harmonic transition-state theory on r²SCAN+rVV10//rev-vdW-DF2 run on surface reaction CH2C(CH)OH_ads → CH2C(CH)O_ads + H_ads on single-crystal Rh(111) (remark: the same calculation in rev-vdW-DF2 missed its lab check on barriers; the slab's lower magnetic state isn't used) finished: decadic logarithm of the forward rate coefficient in s⁻¹ at 200 °C = 5.4, decadic logarithm of the forward rate coefficient in s⁻¹ at 300 °C = 6.7, decadic logarithm of the forward rate coefficient in s⁻¹ at 400 °C = 7.6, log10 of the reverse rate constant in s⁻¹ at 300 °C, per site at unit coverages = 5.9
ωB97M-V/SMD//B3LYP-D4 run on fifth transition state in the aqueous cleavage of the Si-N bond of Si(NH2)3-N(SiH3)2 (a cluster model of silicon nitride) by H3PO4, 3 further explicit waters, etchant at 1 mol/L, associative path; at this point: 2 H transfers finished: Wiberg bond order between the central Si and the leaving N = 0.49, charge of the central Si in Knizia's intrinsic atomic orbital scheme = 1.72 e, charge of the departing N atom in the intrinsic atomic orbital basis = -1.15 e
ωB97M-V/SMD//B3LYP-D4 run on the fourth transition state in the aqueous cleavage of the Si-Si bond of SiH2-SiH2 in the ring SiH2(SiH2)4 (a cluster model of amorphous silicon) by F⁻, 3 further explicit waters, etchant at 1 mol/L, associative path; at this point: H transfer finished: charge of the central Si in Knizia's intrinsic atomic orbital scheme = 0.89 e, charge of the departing Si atom in the intrinsic atomic orbital basis = -0.13 e
r²SCAN+rVV10 run on hydroxylated α-cristobalite SiO2(101) (4.9 OH/nm², single silanols), etch step (*O)3SiF + SF4(g) → (*O)2SiF2 + *OSF3 (SF4 breaking the Si-O back bond), A_cell = 1.63 nm² (remark: this method missed its lab check on barriers) finished: intrinsic activation barrier (referenced to the adsorbed reactants) = 1.27 eV, ΔE_TS vs. isolated reactants = 0.69 eV, activation energy of the reverse reaction = 0.23 eV
rev-vdW-DF2 run on SiH3SiH2SiH2* → SiH3SiH2* + SiH2* on Si-terminated RhSi(011) (MnP-type, b < a < c) (remark: this method missed its lab check; the saddle has no imaginary mode on a rigid slab) finished: barrier height from the adsorbed reactant to the transition state = 0.55 eV
RPBE//rev-vdW-DF2 run on reaction Si(CH3)2(N(C(CH3)(NCH(CH3)2))(CH(CH3)2))* → Si(CH3)(N(C(CH3)(NCH(CH3)2))(CH(CH3)2))* + CH3* on Cu(111) (remark: not checked against measurements) finished: surface reaction energy ΔE, each adsorbate in its own cell = 0.82 eV
LAK + Boltzmann transport with a constant relaxation time run on YMgTl in P-62m, #189, geometry optimized at the r²SCAN level (remark: the same calculation in r2SCAN missed its lab check on Hall coefficients for a constant mean free path; the mean Hall coefficient's sign depends on the scattering that is assumed; so anisotropic that a polycrystal's value can lie far from the mean) finished: normal Hall coefficient at 295 K (low field along a, negative for n-type conduction) = -19.2 ×10⁻¹⁰ m³/C, low-field ordinary Hall coefficient R_H at 295 K for B ∥ c = 250 ×10⁻¹⁰ m³/C, orientation-averaged normal Hall coefficient at 295 K (low field, negative for n-type conduction) = 70.5 ×10⁻¹⁰ m³/C
HSE06 + transition-state theory with a kT/h prefactor run on a regular Si-Si bond near the interface of Si4O5N2 on Si(001), 0.1 Å into the amorphous Si4O5N2 from interface 2, total charge 0, reaction: among the atoms of Si-Si + H2O, a step that breaks Si-Si and O-H and forms Si-H, Si-O and Si-H (remark: one path at one site in one model; a more direct path may be much lower; not checked against measurements) finished: log10 of the forward rate constant (s⁻¹) from the ZPE-corrected barrier at 125 °C = -12.1, log10 of the forward rate constant (s⁻¹) from the ZPE-corrected barrier at 400 °C = -1.7, log10 of the backward rate constant in s⁻¹, including ZPE correction, at 125 °C = 6.2, log10 of the backward rate constant in s⁻¹, including ZPE correction, at 400 °C = 9.1
r²SCAN+rVV10 run on TiCl4 adsorbate on a fluorinated wurtzite-type ZnO(10-10) slab, 11.9 F atoms/nm², associative (non-dissociative) adsorption at 0.75 nm⁻² (remark: partly dissociated, with a bond stretched by over 18%; the surface is metastable, as it has a lower form; at best metastable, as a reacted form is lower in r2SCAN+rVV10; a bond of the surface opens) finished: shortest Cl-Zn bond length between adsorbate and surface = 2.36 Å, shortest Ti-F bond length between adsorbate and surface = 2.02 Å, shortest Ti-O bond length between adsorbate and surface = 1.91 Å, largest Ti-Cl bond length change upon adsorption = 0.565 Å
r²SCAN-D4//ωB97X-D3(BJ) run on gas-phase dissociation RhMeF → RhF + CH3 (remark: not checked against measurements; an electronic state is unsure) finished: dissociation energy at 0 K = 2.27 eV
r²SCAN-D4/SMD//B3LYP-D4 with no outer waters run on the aqueous conversion of [Al(C2H5O7P2)(H2O)4] (octahedral, singlet, ligand bound by 2 phosphoryl O, protonated at alcohol O and phosphoryl O) to [Al(C2H6O7P2)(OH)(H2O)4] (octahedral, singlet, ligand bound by 1 phosphoryl O, protonated at alcohol O and phosphoryl O ×2), balanced by liquid water; ligand, in any protonation state: 1-hydroxyethane-1,1-diphosphonate (remark: not checked against measurements) finished: standard-state Gibbs free energy change (25 °C) = 15.7 kJ/mol
ωB97M-V//ωB97X-D3(BJ) run on gas-phase elimination of atomic fluorine from TeF5⁺ yielding TeF4⁺ (remark: not checked against measurements) finished: dissociation energy at 0 K = 3.11 eV